First-principles data

[r²SCAN] tetragonal Ti2MnCu in #123: G = 58.0 GPa, Young's modulus = 156 GPa, Poisson's coefficient ν = 0.34, density ρ = 6.53 g/cm3, bulk modulus under hydrostatic loading = 165 GPa, universal elastic anisotropy index = 0.16
[r2SCAN+rVV10] rhombohedral FrGdPo2 in #166: energy above hull (E_hull) = 0.0 meV atom⁻¹, density ρ = 7.71 g/cm3, formation energy per atom including spin-orbit coupling = -1.249 eV per atom
[r2SCAN+U+rVV10] triclinic W2NCl8 in #2: tungsten 5d occupation number per atom = 3.6, centroid of the occupied W 5d PDOS (E_VBM = 0) = -4.20 eV, nitrogen 2p occupation number per atom = 3.7, centroid of the occupied N 2p PDOS (E_VBM = 0) = -4.10 eV, chlorine 3p occupation number per atom = 5.3, centroid of the occupied Cl 3p PDOS (E_VBM = 0) = -2.76 eV
[r²SCAN] tetragonal MnNi5Se in #123: formation energy = -0.12 eV per atom
[r²SCAN] trigonal CoRhIr in #156: optical reflectivity R at 450 nm = 70 %, optical reflectivity R at 550 nm = 73 %, optical reflectivity R at 633 nm = 78 %, optical reflectivity R at 650 nm = 79 %
[r²SCAN] tetragonal ThIrSi3 in #107: Im ε_inter at ħω = 3 eV = 20, Im ε_inter at ħω = 5 eV = 13
[r2SCAN+rVV10 shifted to the HSE06 gap] triclinic C12H13Cl3N4O in #2: principal refractive index at 589 nm (57° from a) = 1.62, n (λ = 589 nm, E at 34° to b) = 1.83, principal refractive index at 589 nm (33° from a) = 2.38
[r²SCAN] trigonal NbCr3Ga2C2 in #156: Im ε_inter at ħω = 0.5 eV = 33, Im ε_inter at ħω = 0.75 eV = 39, Im ε_inter at ħω = 1 eV = 47, Im ε_inter at ħω = 1.25 eV = 33, Im ε_inter at ħω = 1.5 eV = 25, Im ε_inter at ħω = 2 eV = 24
[r²SCAN] Y3RuN in Cmcm: G = 41.1 GPa, Young's modulus = 109 GPa, Poisson's coefficient ν = 0.32, density ρ = 6.30 g/cm3, bulk modulus under hydrostatic loading = 102 GPa, universal elastic anisotropy index = 1.0
[r2SCAN+rVV10] Cs2Pb2SeS2 in C2/m: shortest Pb–S bond length = 2.70 Å, shortest Pb–Se bond length = 2.75 Å, shortest Cs–S bond length = 3.50 Å
[r²SCAN] monoclinic Na2Al(CO3)(PO4) in #11: cell volume per atom = 11.9 A^3/atom
[r2SCAN+U] olivine magnesium manganese silicate: energy above hull (E_hull) = 0.0 meV atom⁻¹, density ρ = 3.68 g/cm3